r2SCAN+SOC gives NbRh8 (I4/mmm) an electronic DOS in a window of about ±0.2 eV centered on the Fermi energy of 1.054 states/eV per atom.